At the DFT-r2SCAN level, cleavage through a sheet of interstitial H in the (111) plane of Si (Fd-3m) (7.8 H per nm² or 1 per primitive cell of the plane, neutral cell, cut between atomic planes 2.36 Å apart) (remark: not checked against measurements; the guests' form in the crystal is probably only metastable) shows a change in relaxed ideal work of fracture per H atom (energy at the new surface minus that in the bulk, negative if embrittling) of -2.45 eV, a change in relaxed work of separation ΔW$_{sep}$/W$_{sep}$,0 relative to the pure crystal of -97.6 % and a relaxed W$_{sep}$ (total for the two surfaces) of 0.076 J/m^2.
At the HSE06-D3(BJ)//r²SCAN+rVV10 with a ωB97M-V cluster correction level, the etch step (*O)SiF3 + COF2(g) → *OCOF + SiF4(g) (COF2 breaking the last Si-O back bond; once the site has reacted with 1 HF) on α-quartz SiO$_{2}$(0001) with 9.7 × 10¹⁴ F atoms/cm² (periodic slab with a lateral area of 1.44 nm²) (remark: r2SCAN+rVV10 missed its lab check on barriers) shows an E$_{act}$ (adsorbed reactants → TS) of 2.66 eV, a barrier height relative to the separated reactants of 2.44 eV, a reverse activation energy relative to the adsorbed products of 2.86 eV and an overall barrier height (greatest energy of any state above any preceding one, desorption steps included) of 2.66 eV.
According to optB88-vdW//rev-vdW-DF2, C–O bond scission in CO* to give C* + O* on the Ru(10$\bar{1}$5) surface precovered with 8.9 CO/nm² (simulation cell of 1.35 nm² in the surface plane) (remark: the same calculation in rev-vdW-DF2 missed its lab check on clean surfaces' barriers; the layer rearranges into a higher form than its reference, and a lower one may exist; the search may have missed a lower arrangement of the layer) has an intrinsic activation energy of the surface step, from the adsorbed reactant of 1.12 eV, an E$_{TS}$ − E(separately adsorbed products) of 0.99 eV and a change in transition-state energy from the clean surface, with both energies relative to the gas of 0.75 eV.
At the LAK on r²SCAN geometries level, an O atom (bonded to 1 In, 1 Ga and 2 Zn; 2.46 Å from the defect) at interstitial H (charge -1; as H on metal; nearest metals Zn at 1.7 Å, In at 1.9 Å, Zn at 2.9 Å, In at 2.9 Å and In at 3.4 Å) in a-InGaZnO$_{4}$ (low density, 5.53 g/cc) (remark: such values missed their lab check; a learned potential made the glass; usually not the lowest form at this charge) shows a ¹⁷O C_Q of 2.33 MHz.